Simulation summary

hcp Ru Σ7 (21-30)[0001] symmetrical tilt grain boundary with P impurity (Ru-site substitution at the site of greatest compression, GB area per solute 0.61 nm²) was studied in r2SCAN (remark: this method missed its lab check), where its solute segregation energy, referenced to a substitutional site in bulk Ru (negative values favour segregation) equals -2.09 eV.